Computed values

formula; symmetry; functional; electron effective mass m* [m0]
B3 H12 Li2 Rb1; P6_222; r²SCAN; 0.55
Ti17O24N6; C2; r2SCAN+U; 11.00
Cr(N2H5)2(SO4)2; P-1; r2SCAN+rVV10; 7.60
F6 Na1 Np1 Rb2; P-1; r²SCAN; 0.52
Br1 Cl3 Pd1; P1; r2SCAN+rVV10; 6.70
F1 O3 V2; Amm2; r2SCAN+U; 1.70
aluminium selenite; P6_3/m; r²SCAN; 1.80
Ba6Ni7F26; Immm; r2SCAN+U; 9.90
As1 B3 O6; C2/c; r²SCAN; 1.90
Cl6 Eu1 Fr2 Na1; Fm-3m; r2SCAN+rVV10; 6.40
AgCuSc2O4; P-6m2; r²SCAN; 1.00
LiAg2GaF6; P21/c; r²SCAN; 0.49
Am2 Fr2 O7 Ra1; I4/mmm; r²SCAN; 3.90
Ga1 Nd3 Ni1 Se7; P6_3; r²SCAN; 5.60
Bi1 Cs1 Sn1 Te3; P2_1/m; r2SCAN+rVV10; 0.34
K2NaIrO6; Fm-3m; r²SCAN; 1.20